Computed values

* GdPtSi(110) surface (space group I4_1md, #109), slab thickness = 11.6 Å: DFT-r2SCAN magnetic moment per atom 2.40 Bohr magnetons per atom
* MnCo3(11-20) surface (space group P-6m2, #187), slab thickness = 4.9 Å: DFT-PBEsol (remark: doubtful: the cells may differ in a second way, such as a distortion that only some of them made, so their differences needn't come from the stated change) magnetic moment per atom 2.03 Bohr magnetons per atom
* half-Heusler MnRhSb: BEEF-vdW magnetic moment per atom 1.17 Bohr magnetons per atom; vs measured: saturation moment per atom 1.21 μB (C1_b half-Heusler)
* FeMoCo16 (space group C2/m): DFT-HSE06 magnetic moment per atom 1.83 Bohr magnetons per atom
* V2Mn3Al (space group P4/mmm, #123): DFT-r2SCAN (remark: doubtful) magnetic moment per atom 0.69 Bohr magnetons per atom
* TaNb4Fe (space group C2/m, #12): DFT-r2SCAN magnetic moment per atom 0.07 Bohr magnetons per atom
* Rh2Pd13(010) surface (space group P-1, #2), slab thickness = 11.6 Å: HISS magnetic moment per atom 0.62 Bohr magnetons per atom
* Mn2Fe2Ni2Pd (space group Imm2, #44): DFT-r2SCAN magnetic moment per atom 2.10 Bohr magnetons per atom
* Ni6MnFe5 (space group Cm, #8): DFT-HSE06 magnetic moment per atom 1.92 Bohr magnetons per atom
* V4SbSe8(001) surface (space group F-43m, #216), slab thickness = 10.2 Å: optPBE-vdW magnetic moment per atom 0.56 Bohr magnetons per atom
* ErOs2Si2 (space group I4/mmm): SCAN+rVV10 magnetic moment per atom 0.63 Bohr magnetons per atom
* Zr2VMnGe2(001) surface (space group P-4m2, #115), slab thickness = 21.2 Å: DFT (LDA) magnetic moment per atom 0.23 Bohr magnetons per atom